* manganese diselenide (MnSe2), (001) surface slab, thickness ≈ 9 Å: GGA-PBEsol (remark: not the ground state) lattice constant a 5.795 Å, lattice constant b 5.795 Å, mean distance to the nearest neighbour 2.363 Å, height between the outermost atoms 7.650 Å